Simulation summary

[RPBE ΔSCF on r²SCAN+rVV10 geometries] bare Mo(110), Ge atom (bonded to 4 Mo of the surface) of reacted GeCl4 (split into Ge (on Mo) and 4 × Cl (on Mo)), coverage 0.89 per nm² (remark: not checked against measurements; a 3p hole stands in for the 3d one; other products may be lower): XPS chemical shift of Ge 3d5/2 vs. Ge bonded to 4 Cl in GeCl₄(g) (adsorbate-free surface work function added) = -6.75 eV
[r²SCAN ΔSCF on r²SCAN+rVV10 geometries] hydroxyl-covered monoclinic HfO₂(-111) with OH densities of 2.3 nm⁻² (terminal) and 2.3 nm⁻² (bridging), Ge atom (in Cl3Ge; bonded to 3 Cl, and to 3 O of the surface) of reacted GeCl4 (split into Cl3Ge (on Hf and O) and Cl (on Hf)), adsorbed at a surface density of 0.76 × 10¹⁴ per cm² (remark: not checked against measurements; a 3p hole stands in for the 3d one; other products may be lower): Ge 3d5/2 core-level shift with respect to Ge bound to 4 Cl atoms in gaseous GeCl₄ = -2.61 eV, initial-state contribution to the Ge 3d5/2 core-level shift relative to Ge bonded to 4 Cl in gas-phase GeCl₄ = -1.18 eV, Ge 3d5/2 final-state shift (screening part only) vs. Ge bonded to 4 Cl in GeCl₄(g) = -1.43 eV